Calculated properties

GGA-PBEsol predicts that SnGeSe4 (space group P2221) (2 + 2 superlattice) has a me* of 0.22 mₑ.
r²SCAN gives Ba8PbGeP2 (space group P4/mmm) (2 + 2 superlattice) an E_form of -0.8 eV per atom.
HSE gives As₂Cu₃Y (space group P3̄m1) a density of states within about 0.4 eV of the Fermi energy of 0.046 states/eV per atom.
r²SCAN predicts that CuO₂Tl (space group P6₃/mmc) has a ρ_calc of 8.114 g/cm^3, a mean nearest-neighbour distance of 1.935 angstrom, a lattice parameter along the a axis of 3.477 angstrom, a c-axis length of 11.72 angstrom and a mean Tl–neighbor distance (6 nearest neighbors) of 2.297 angstrom.
HSE predicts that ordered RbIn₀.₅Ga₀.₅AsH (space group P3m1) ((1,1) superlattice) has a volume of 25 Å³/atom.
r²SCAN predicts that α-PbO2-type O₂Sn has a median energy of optical transitions of 9.633 eV.
SevenNet-l3i5 (machine-learned potential) predicts that AgBaGaLi (space group P2/m) ((1,1) superlattice) has a shear modulus (VRH average) of 11.65 GPa, a Hill Young's modulus EH of 31.40 GPa, a Poisson's ratio νH in the Hill approximation of 0.348, a longitudinal sound velocity vl (polycrystalline) of 3.164 km s⁻¹, a polycrystalline shear wave velocity of 1.528 km s⁻¹ and a θD from elastic constants of 170.9 K.
PBE0-1/3 predicts that LaCmCl₆ (space group P6̄) has a theoretical energy band gap of 7.0 eV.
GGA-PBEsol predicts that TaTi (space group Pmmm) ((1,1) superlattice) has a density of states within about 0.4 eV of the Fermi energy of 1.266 states/eV per atom.
GGA-PBEsol predicts that CoCuNiSi₃ (space group R3m) has a density of states within about 0.4 eV of the Fermi energy of 0.456 states/eV per atom.
HSE gives LiMg₂Y (space group P4/mmm) ((4,4) superlattice) a volume of 24 Å³/atom.
DFT-LDA predicts that SiTi₂ (space group P4/nmm) has a density of states within about 0.4 eV of the Fermi energy of 0.844 states/eV per atom.
GGA-PBEsol predicts that Ca₂InIr₂ (space group Immm) has a volume of 22 Å³/atom.
PET-OMat-S (machine-learned potential) predicts that Mg2YSiGe (space group Cmmm) (1 + 1 superlattice) has a shear modulus (VRH average) of 26.64 GPa, a Hill Young's modulus EH of 70.07 GPa, a Poisson's ratio νH in the Hill approximation of 0.315, a longitudinal sound velocity vl (polycrystalline) of 5.086 km s⁻¹, a polycrystalline shear wave velocity of 2.644 km s⁻¹ and a θD from elastic constants of 320.5 K.
GGA-PBEsol gives Ga4Se4TeS (space group Imm2) (1 + 1 superlattice) an E_form of -0.5 eV per atom.
LAK gives LaPt₄ (space group I4/mmm) a density of states within about 0.4 eV of the Fermi energy of 1.107 states/eV per atom.
GGA-PBEsol gives Nb2Fe (space group I4/mmm) a ρ_calc of 8.793 g/cm^3, a mean nearest-neighbour distance of 2.648 angstrom, a lattice parameter along the a axis of 3.103 angstrom, a c-axis length of 9.477 angstrom and a mean Nb–neighbor distance (14 nearest neighbors) of 2.894 angstrom.
PBEsol+DMFT gives CoIrAl2 (space group P4/mmm) (1 + 1 superlattice) a maximum long-time d-shell magnetic moment in the paramagnetic phase of 0.217 μB, a largest instantaneous d-shell moment m_inst of 1.335 μB and an effective mass enhancement of 1.443.
SevenNet-0+D3(BJ) (machine-learned potential) predicts that HfO₆SnZn₂ (space group R3) ((2,2) superlattice) has a volume of 12 Å³/atom.
GGA-PBEsol predicts that ordered SrYAgSe₀.₅S₀.₅Te₂ (space group Amm2) has a volume of 27 Å³/atom.
HSE predicts that CsAuS2 (space group P4/mbm) has a lattice parameter along the a axis of 8.189 angstrom, a c-axis length of 3.583 angstrom, a ρ_calc of 5.446 g/cm^3, a mean nearest-neighbour distance of 2.666 angstrom and a mean S–neighbor distance (2 nearest neighbors) of 2.361 angstrom.
PET-OMat-S (machine-learned potential) gives BaMgSbH (space group P4/nmm) a shear modulus (VRH average) of 19.98 GPa, a Hill Young's modulus EH of 48.68 GPa, an elastic stiffness constant C11 of 73.65 GPa, an elastic stiffness constant C12 of 14.70 GPa, an elastic stiffness constant C13 of 21.72 GPa and an elastic stiffness constant C33 of 26.16 GPa.
MS0 gives BiNbO₄ (space group Cmc2₁) (remark: doubtful: it includes the strain energy of another functional's geometry) an E_form of -2.2 eV per atom.
PET-OMAD-S (machine-learned potential) gives Y4PdAuPb2 (space group P-1) (2 + 2 superlattice) an E_form of -0.7 eV per atom.